| compound | space group | system | method | remark | substitutional energy [eV] |
|---|---|---|---|---|---|
| Y8CN3 | R-3m | Ta_{Y} defect (next to 3 N), 1-in-32 replacement | r2SCAN | - | 1.75 |
| Ti2Sn3S6Se4 | P-1 | N substituting for S (next to 1 Ti), 1 in 12 | PET-MAD-S 1.6 (machine-learned potential) | doubtful: it includes the strain energy of another functional's geometry | 1.94 |
| CsTlBr2 | R-3m | Cl_{Br} defect, 1-in-14 replacement | SevenNet-l3i5 (machine-learned potential) | - | -0.21 |
| LaAg6Al2 | P4/mmm | Sn substituting for Al, 1 in 8 | r2SCAN | - | -0.22 |
| InSb2S4F | - | Ge substituting for Sb (5-fold site) in a sheet, 1 in 8 | HSE06 | - | 0.62 |
| Mo3VSe3Te5 | P3m1 | Ga_{Mo} defect (site 2 of 3), 1-in-9 replacement | PET-OMat-S (machine-learned potential) | doubtful: it includes the strain energy of another functional's geometry | 2.54 |
| 1T-titanium ditelluride | - | Cr_{Ti} defect, 1-in-9 replacement | SevenNet-l3i5 (machine-learned potential) | doubtful: it includes the strain energy of another functional's geometry | 1.61 |
| strontium orthostannate | P4_2/ncm | H_{O} defect (site 3 of 3), 1-in-16 replacement | PBEsol | - | 4.88 |
| Ga6P4AsSb | Pm | Si_{As} defect, 1-in-4 replacement | PBEsol | - | 0.95 |
| La3Ir2PtSn3 | P31m | Bi_{Sn} defect, 1-in-9 replacement | optPBE-vdW | doubtful: it includes the strain energy of another functional's geometry | 0.39 |
| beta-mercury tetraborate | - | Si_{B} defect (site 2 of 2), 1-in-16 replacement | r2SCAN+SOC | - | 0.14 |
| Ga4PAs2Sb | P3m1 | Te_{Sb} defect (site 1 of 2), 1-in-6 replacement | LDA | doubtful: it includes the strain energy of another functional's geometry | 0.33 |
| NbNi3Se4 | P-43m | Pt_{Ni} defect, 1-in-12 replacement | vdW-DF2 | doubtful: it includes the strain energy of another functional's geometry | 0.44 |
| KZnAs | P-6m2 | S_{As} defect, 1-in-12 replacement | HSE06 | doubtful: it includes the strain energy of another functional's geometry | 0.24 |
| Mg5Pt6Al | Immm | Fe_{Pt} defect (13-fold site), 1-in-12 replacement | rMS-RPBEl | doubtful: it includes the strain energy of another functional's geometry | 2.14 |
| Mg2YPd5 | I4/mmm | In_{Mg} defect, 1-in-8 replacement | rMS-RPBEl | doubtful: it includes the strain energy of another functional's geometry | 0.05 |
| Ti | P6/mmm | Ge substituting for Ti (14-fold site), 1 in 36 | HSE06 | - | -0.89 |
| L12 FePd3 | Pm-3m | Ca substituting for Pd, 1 in 24 | r2SCAN | - | 0.06 |
| antiferrodistortive strontium titanate | - | Ba_{Ti} defect, 1-in-8 replacement | rVV10 | doubtful: it includes the strain energy of another functional's geometry | 9.44 |
| Cu3AsS4 | P-43m | Ge_{As} defect, 1-in-4 replacement | PET-MAD-S 1.6 (machine-learned potential) | - | -1.25 |
| Ca3Cu8Ga3 | P-1 | Y_{Ca} defect (15-fold site), 1-in-6 replacement | MACE-MPA-0 (machine-learned potential) | - | -0.58 |
| W2GeSi3 | P2_1/m | As_{Ge} defect, 1-in-4 replacement | r2SCAN | - | 0.57 |
| NbAu2 | P6/mmm | Li_{Au} defect, 1-in-18 replacement | r2SCAN | - | -0.28 |
| Li4CuNBr2 | Immm | Te_{Br} defect, 1-in-10 replacement | WC | doubtful: it includes the strain energy of another functional's geometry | 1.63 |